First-principles data

Task: estimate the HSE06 result for a carbon dopant on an oxygen site in m-hafnium oxide (O sublattice position coordinated by 3 Hf atoms, mean separation 2.08 Å, total spin magnetization 0 μB (charge state +2), 1 μB (charge state +1), metastable state of the +2 defect) (remark: one charge is never the lowest (negative U); the spin is unsure; a lower electronic state was found; such values missed their lab check).
Answer: photoluminescence linewidth at 0 K for recombination of a conduction-band electron with the defect in charge state +2 0.55 eV

Task: estimate the r2SCAN result for an antimony dopant on a nitrogen site in β-silicon nitride [P63/m, no. 176] (N sublattice position coordinated by 3 Si atoms, mean separation 1.74 Å, total spin magnetization 1 μB (charge state -1), 0 μB (charge state -2), metastable state of the -2 defect) (remark: it has rearranged away from the named sites; one charge is never the lowest (negative U); such values missed their lab check).
Answer: full width at half maximum of the emission band at 0 K for hole capture at charge -2 0.75 eV